## MnReSb₈ [P1, No. 1]
DFT (PBEsol) results
average distance from Mn to its 6 nearest neighbors: 2.597 Å

## MnIrBr₆ [C2/c, No. 15]
rev-vdW-DF2 results
average distance from Mn to its 6 nearest neighbors: 2.556 Å